crystal & space group & system & theory & energy of substitution [eV] \\
\hline
monoclinic LaNb$_{2}$Fe$_{9}$ intermetallic & C2/m & tantalum at the niobium position, substituted fraction x = 1/6 & PBEsol & -0.2 \\